DFT results

Task: estimate the PBEsol result for silver gallium telluride (AgGaTe₂) (P3m1).
Answer: density of states within about 0.2 eV of the Fermi energy 0.399 states/eV per atom and average Fermi velocity 5.155 10⁵ m/s

Task: estimate the SOGGA result for SnCd₃S₃Se (P4/mmm) (at the lattice parameters of Cd₃ZnS₃Se).
Answer: calculated electronic band gap 0.00 eV

Q: What does PBEsol+U give for MnLaSbO₆ (P312) (under 9 GPa)?
A: The maximum site-projected spin moment is 2.820 μB.

Task: estimate the GW (G0W0@r2SCAN) result for Ag₂LiPSe₄ (I4̄) (at the lattice parameters of LiAg₂SbSe₄).
Answer: calculated electronic band gap 1.84 eV

Q: What does r²SCAN give for Mo₃HfN₂ (P4mm)?
A: The density is 10.93 g/cm3, the mean nearest-neighbour distance is 2.169 Å, the a-axis length is 3.108 Å, the lattice parameter c is 7.777 Å and the first-shell ⟨d⟩ at the Mo site is 2.195 Å.

Q: What does rev-vdW-DF2 give for VTiNbS6 (Cm) (-2.25% uniaxial strain along [010])?
A: The V/N is 18.1 Å³/atom.

Task: estimate the MACE-MPA-0 (machine-learned potential) result for MgPtAu6 (I4/mmm).
Answer: formation energy -0.23 eV atom⁻¹

Q: What does r²SCAN give for Ti4InGa (C2/m)?
A: The a-axis length is 9.992 Å, the lattice parameter b is 3.072 Å, the lattice parameter c is 7.240 Å, the density is 6.023 g/cm3, the mean nearest-neighbour distance is 2.795 Å and the lattice parameter β (conventional cell) is 111.1 °.